Simulation summary

When the neutral point defect Srᵢ in Mg₂O₇SrTi₂ [Imm2] (24-atom cell, from the pure elements) is calculated with r2SCAN+D3(BJ) (remark: doubtful: it includes the strain energy of another functional's geometry), the E_form is 3.76 eV. We ran DFT-HSE06 on the neutral point defect Acᵢ in AcHLiSb [P3m1] (32-atom cell, from the pure elements) (remark: doubtful: it includes the strain energy of another functional's geometry) and found that its E_form is 6.54 eV. When the neutral point defect Znᵢ in Cd₂S₂Se₃Zn₃ [Imm2] (30-atom cell, from the pure elements) is calculated with DFT (LDA) (remark: doubtful: it includes the strain energy of another functional's geometry), the E_form is 2.03 eV. We ran r2SCAN+D3(BJ)-ATM on the neutral point defect Heᵢ in Cu₂Sc₃Zn₃ [P6̄2m] (24-atom cell, from the pure elements) and found that its E_form is 1.52 eV. We ran r2SCAN+D3(BJ)-ATM on a neutral O interstitial in Zr5N2 [P-1] (28-atom cell, N-rich) and found that its E_form is -5.65 eV. We ran LAK on the neutral point defect V_In (site 2 of 2) in Br₆CaIn₂Pb [R3] (30-atom cell, from the pure elements) (remark: doubtful: it includes the strain energy of another functional's geometry) and found that its E_form is 1.75 eV. We ran DFT-r2SCAN on the neutral point defect V_Y in BiLaTeY [R3m] (52-atom cell, from the pure elements) and found that its E_form is 1.79 eV. We ran r2SCAN+D3(BJ) on the neutral point defect V_Hf (next to 6 Se) in Hf₂S₃Se₅Sn₂ [P3m1] (36-atom cell, from the pure elements) and found that its E_form is 8.22 eV. We ran DFT-PBEsol on a neutral N vacancy in InAl2BN4 [P-42m] (32-atom cell, from the pure elements) (remark: doubtful) and found that its E_form is 2.53 eV. We ran DFT-r2SCAN on a neutral Sc-on-Sr antisite (site 1 of 2) in Sr3ScTa2O9 [P-3m1] (30-atom cell, from the pure elements) and found that its E_form is 3.44 eV. We ran DFT-r2SCAN on the neutral point defect V_Hf in GeHfTi [P4/nmm] (24-atom cell, from the pure elements) and found that its E_form is 4.01 eV. When a neutral P vacancy (site 2 of 2) in Ga3Al2P2As3 [Cm] (30-atom cell, from the pure elements) is calculated with DFT-r2SCAN, the E_form is 3.99 eV. When the neutral point defect V_In in AgBaInP₂ [C2/m] (30-atom cell, from the pure elements) is calculated with DFT-HSE06 (remark: doubtful: it includes the strain energy of another functional's geometry), the E_form is 2.82 eV. When the neutral point defect Mn_Al (site 2 of 2) in Al₄MnRu₅ [P4/mmm] (40-atom cell, from the pure elements) is calculated with PET-OMat-S (machine-learned potential), the E_form is 0.87 eV. When the neutral point defect Ru_Al (next to 5 Al, 5 Cu and 1 Ru) in Al₅Cu₄Ru [Cm] (30-atom cell, from the pure elements) is calculated with PET-OMat-S (machine-learned potential), the E_form is 1.59 eV. We ran DFT-r2SCAN on the neutral point defect V_Sn (site 2 of 3) in Mg₄Pd₂Sn₅ [P2/m] (33-atom cell, from the pure elements) (remark: doubtful) and found that its E_form is 0.46 eV. When the neutral point defect V_Fe in CaClFeO₂ [C2/m] (30-atom cell, from the pure elements) is calculated with DFT-r2SCAN (remark: not the ground state), the E_form is 4.43 eV. When a neutral Al-on-La antisite (next to 2 Al, 6 Ga and 4 La) in La3Ga3Al [P-1] (28-atom cell, from the pure elements) is calculated with PET-OMat-S (machine-learned potential), the E_form is 1.39 eV. When the neutral point defect V_As in InAs (indium arsenide) (32-atom cell, In-rich) is calculated with vdW-DF-C09 (remark: doubtful: it includes the strain energy of another functional's geometry), the E_form is 2.13 eV. When a neutral N vacancy (site 1 of 4) in Hf4CN3 [C2/m] (48-atom cell, from the pure elements) is calculated with PET-OMAD-S (machine-learned potential), the E_form is 3.50 eV. When a neutral H interstitial in TiV5Sb2 [P-4m2] (32-atom cell, from the pure elements) is calculated with DFT-HSE06 (remark: doubtful: it includes the strain energy of another functional's geometry), the E_form is -0.70 eV. When the neutral point defect V_Cu in Cl₃CuFr [C2/c] (30-atom cell, from the pure elements) is calculated with TM (remark: doubtful: it includes the strain energy of another functional's geometry), the E_form is 1.02 eV. When a neutral Mg vacancy in MgY2HfO6 [P21/c] (40-atom cell, from the pure elements) is calculated with DFT-PBEsol, the E_form is 9.21 eV. We ran OFR2 on the neutral point defect Nᵢ in CMn₆N₂ [P3̄1m] (27-atom cell, from the pure elements) (remark: doubtful: it includes the strain energy of another functional's geometry) and found that its E_form is -0.10 eV.